Calculated properties

Ti2NbCo6Pt3 (Pm) by GGA-PBEsol => mean density of states in a window of roughly ±0.4 eV centred on EF 0.915 states/eV per atom